{"compound": "1,3-cyclohexadiene molecule adsorbed on the (10-15) surface of ruthenium", "system": "chd: 1,3-cyclohexadiene", "method": "detailed balance with unit sticking on RPBE//rev-vdW-DF2", "remark": "the same calculation in rev-vdW-DF2 missed its lab check on binding energies", "log10 of the desorption rate constant in s⁻¹ (200 °C)": 0.9, "log10 of the desorption rate constant in s⁻¹ (300 °C)": 3.8, "log10 of the desorption rate constant in s⁻¹ (400 °C)": 5.8}
{"compound": "free-standing (-201) nanosheet of β-Ga2O3 (C2/m) containing 10 layers of cations", "system": "Miller indices referred to a 12.2 × 3.0 × 5.8 Å cell, clean surface", "method": "r²SCAN on r²SCAN+rVV10 geometries", "remark": "not checked against measurements", "surface energy (mean of both faces) [J/m²]": 1.08, "energy relative to the bulk β (C2/m) phase [meV per cation]": 151.7, "magnitude of the difference between its faces' vacuum levels [eV]": 0.00}
{"compound": "aminated m-HfO2(001) surface with bridging NH2 and bridging OH coverages of 3.8 and 3.8 nm⁻², respectively", "system": "Cl atom (in ClMoO2; bonded to Mo; accepting an H bond from N) of the adsorbed product of the step N-H* + MoO2Cl2 → N-MoO2Cl* + HCl, at a coverage of 0.95/nm²", "method": "PBEsol ΔSCF on r²SCAN+rVV10 geometries", "remark": "not checked against measurements; the surface is metastable, as it has a lower form; the product may have lower forms", "core-level Cl 2p3/2 binding-energy shift (relative to Cl bonded to Mo in gaseous MoO2Cl2) [eV]": -3.60}
{"compound": "AlIr", "space_group": "Pm-3m, No. 221", "system": "Al_Ir-V_Ir pair", "method": "DFT (r2SCAN)", "remark": "not checked against measurements", "migration volume [Å³]": 5.1, "Vineyard attempt frequency [THz]": 2.1, "magnitude of the saddle's imaginary frequency [THz]": 2.5}
{"compound": "the gas-phase ion-pair formation e⁻ + RuCpH(CO)2 → RuCp(CO)2⁺ + H⁻ + e⁻", "method": "ωB97M-V//ωB97X-D3(BJ)", "remark": "not checked against measurements", "thermochemical threshold energy at 0 K [eV]": 9.18}
{"compound": "O2Zr", "space_group": "Pca2_1, No. 29", "system": "calcium incorporated on the zirconium sublattice, optimal growth conditions for doping, Ca at -5.67 eV and Zr at -8.99 eV on a chemical-potential scale where the pure elements are 0", "method": "r²SCAN with HSE06 band edges", "remark": "not checked against measurements", "formation energy with Fermi level at valence band top (charge 0) [eV]": 3.38, "formation energy with Fermi level at valence band top (charge -2) [eV]": 5.38, "formation energy with Fermi level in mid gap [eV]": -0.12}
{"compound": "amorphous In-Ga-Zn oxide (In:Ga:Zn = 2:1:2)", "system": "O atom (bonded to 3 In and 1 Zn; 2.89 Å from the defect) at an O vacancy holding two H (charge 0; as two H on metals; the missing O was bonded to 2 In and 2 Zn; nearest metals In at 2.2 Å, In at 2.2 Å, Zn at 2.6 Å, Zn at 3.1 Å and In at 3.7 Å)", "method": "DFT (r2SCAN)", "remark": "not checked against measurements; a learned potential made the glass; with the core hole its sign may differ", "initial-state O 1s binding-energy shift (relative to its element's mean in the defect-free film) [eV]": -0.49, "initial-state O 1s binding-energy shift (relative to the same atom without the defect) [eV]": -0.07}
{"compound": "the aqueous cleavage of the Si-N bond of Si(NH2)2(OH)-NH2 (a cluster model of silicon nitride) by F⁻", "system": "3 further explicit waters, etchant at 1 mol/L, associative path", "method": "PBE0-D3(BJ)/SMD//B3LYP-D4", "remark": "this method missed its lab check; ωB97M-V's Si-N barriers are far below those from measured etch rates", "Gibbs energy barrier at 25 °C (largest rise from the reactants or any minimum reached first) [kJ/mol]": 60.8, "log10 of the Eyring rate per bond in s⁻¹ (25 °C, 1 mol/L of etchant)": 2.1}
{"compound": "GaLa3", "space_group": "Pm-3m, No. 221", "method": "RPBE + Boltzmann transport with electron-phonon scattering", "remark": "the same calculation in r2SCAN missed its lab check; the lattice has imaginary phonons at 295 K in one or more functionals; the mean free path is too short for Boltzmann transport to be reliable; the phonons aren't converged", "phonon-limited resistivity at 295 K [μΩ cm]": 165, "electron mean free path at 295 K, as ρλ over the phonon-limited resistivity [nm]": 0.700}
{"compound": "the aqueous oxidation of the Si-H bond of SiH(SiH3)2-H (a cluster model of silicon) by HO2⁻", "system": "1 further explicit water, etchant at 1 mol/L, multistep oxidation", "method": "ωB97M-V/C-PCM//B3LYP-D4", "remark": "this method missed its lab check; with so few waters the separated reactants lie too high, so the etchant seems too reactive", "Gibbs energy of the reactant complex relative to the separated reactants (25 °C) [kJ/mol]": 16.1, "Gibbs energy of the intermediate relative to the separated reactants (adduct, 25 °C) [kJ/mol]": -6.2, "Gibbs energy of the product complex relative to the separated reactants (25 °C) [kJ/mol]": -423.6}
{"compound": "gaseous SiCl2(NiPr2)", "system": "name: dichloro(diisopropylamido)silicon", "method": "ωB97M-V//ωB97X-D3(BJ)", "Si 3p share of the orbital emptied by vertical ionization [%]": 29, "Si 3s share of the orbital emptied by vertical ionization [%]": 23, "Cl 3p share of the orbital emptied by vertical ionization [%]": 20, "N 2p share of the orbital emptied by vertical ionization [%]": 19, "share of the orbital emptied by vertical ionization that lies outside the free atoms' occupied shells [%]": 5, "root-mean-square radius of the orbital emptied by vertical ionization [Å]": 1.9}
{"compound": "amorphous SiO2 with 4.1 OH per nm²", "system": "reaction O-H* + MoO2Br2 → O-MoO2Br* + HBr at a full inhibitor layer of acetic acid (bound by AcOH + OH* → C2H3O2* + H2O; 3.4 per nm²), less one molecule per cell,, 1.45 nm² cell, gas at 10 Pa", "method": "transition-state theory on ωB97M-V//r²SCAN+rVV10", "remark": "not checked against measurements; one patch of a glass that a learned potential made; the slab has a lower form; with estimated vibrations", "Arrhenius activation energy of the reaction from the adsorbed state (400 °C) [eV]": 1.02, "log10 of the rate constant of the reaction from the adsorbed state in s⁻¹ (400 °C)": 5.6, "log10 of the reverse rate constant in s⁻¹ (400 °C)": 9.0, "Arrhenius activation energy of desorption of the gaseous product (400 °C) [eV]": 0.24, "log10 of the rate constant of desorption of the gaseous product in s⁻¹ (400 °C)": 12.9, "log10 of the reaction probability per collision (400 °C)": -5.5}
{"compound": "zircon-type HfO4Si", "system": "oxygen–hafnium divacancy (V_O–V_Hf), charge -3, spin 1/2, about Cs symmetry, nucleus: O with 1 Si at 1.63 Å and 2 Hf at 2.12 to 2.26 Å, 1.63 Å from the atom with the most spin, mean of 2 alike", "method": "DD-PBE0 on HSE06 geometries", "isotropic ¹⁷O hyperfine coupling a [MHz]": -38.7, "axial ¹⁷O hyperfine coupling b (A∥ = a + 2b) [MHz]": -9.88, "quadrupole coupling eQVzz/h of ¹⁷O [MHz]": -3.00, "net spin on the atom (in its Voronoi cell) [electrons]": 0.058}
{"compound": "pristine tungsten (110) substrate", "system": "surface W atom (bonded to 10 W, and to Cl of the adsorbate; level with the adsorbate-free surface's top heavy atom; one of 3 alike) beside intact adsorbed SiHCl3, at a coverage of 0.88/nm²", "method": "r²SCAN ΔSCF on r²SCAN+rVV10 geometries", "remark": "its lab check passed, but had no case like this; at best metastable, as a reacted form is lower", "core-level W 4f7/2 binding energy (from the Fermi level, calibrated to one measured line) [eV]": 31.20, "core-level W 4f7/2 binding-energy shift (relative to the substrate's own line) [eV]": -0.19, "initial-state part of the W 4f7/2 shift (relative to the substrate's own line) [eV]": -0.01, "final-state (screening) part of the W 4f7/2 shift (relative to the substrate's own line) [eV]": -0.18}
{"compound": "bixbyite In2O3", "space_group": "Ia-3, No. 206", "system": "nitrogen-germanium pair (N_O–Ge_In), charge +1, spin 1/2, on the In site with 6 O at a mean 2.18 Å, about C1 symmetry, nucleus: In with 5 O at 2.10 to 2.26 Å and 1 N at 2.50 Å, 2.5 Å from the atom with the most spin", "method": "DD-PBE0 on HSE06 geometries", "remark": "this charge is never the stable one; the isotropic part lacks core polarization", "isotropic ¹¹⁵In hyperfine coupling a [MHz]": -194, "axial ¹¹⁵In hyperfine coupling b (A∥ = a + 2b) [MHz]": 12.8}
{"compound": "amorphous indium gallium oxide with an atomic In:Ga ratio of 1:1", "system": "H atom (neighbours Ga at 1.67 Å (which has 4 O), In at 2.13 Å (5 O); nearest O at 2.69 and 2.71 Å) at an O vacancy holding one H (charge +1; as H on metal; the missing O was bonded to 1 In and 2 Ga; nearest metals Ga at 1.8 Å, Ga at 2.2 Å, In at 2.5 Å, Ga at 2.8 Å and In at 3.6 Å)", "method": "DFT (r2SCAN)", "remark": "such values missed their lab check, which had only other elements; a learned potential made the glass", "quadrupole coupling C_Q of ²H [MHz]": 0.074, "field-gradient asymmetry η": 0.06}